* copper indium aluminum oxide Cu₂InAlO₄ (space group C2/m): DFT-PBE shortest distance between two atoms 1.874 Å
* Ga₂Al₂PAs₃ (space group P1), neutral antisite Ga on the As sublattice (site 3 of 3), 32-atom host supercell, chemical potentials taken from the elemental phases: DFT-PBEsol (remark: doubtful: it includes the strain energy of another functional's geometry) formation energy 2.88 eV
* tantalum tin sulfide TaSnS₄ (space group P2/m), freestanding sheet, 1L: r2SCAN+D3(BJ) (remark: doubtful) work function 5.51 eV
* indium gallium arsenide InGaAs₂ (space group P3m1), substitutional Zn impurity at the Ga site, 1-in-9 doping, with -1.5% equibiaxial strain parallel to (0001): WC (remark: doubtful: it includes the strain energy of another functional's geometry) substitution energy 0.60 eV
* Cu₃Pt intermetallic (space group Pm3̄m), neutral vacant Cu site, 32-site supercell, μ_Cu at the Cu-rich limit: SevenNet-0 (machine-learned potential) formation energy 1.04 eV
* Sn2Se3S, sheet: PET-MAD-S 1.6+D3(BJ) (machine-learned potential) (remark: doubtful: the cell and its end members may not have kept one structure) energy of mixing from SnS2 and SnSe2 as such sheets 4.795 meV/atom
* FeNi₂ intermetallic (space group I4/mmm), substitutional Ru impurity at the Fe site, substituted fraction x = 1/9: MACE-MPA-0 (machine-learned potential) substitution energy 0.49 eV
* tungsten iron boride WFe₂B₃ (space group Amm2), neutral vacant W site, 36-atom host supercell, chemical potentials taken from the elemental phases: DFT-r2SCAN (remark: doubtful: it includes the strain energy of another functional's geometry) formation energy 1.69 eV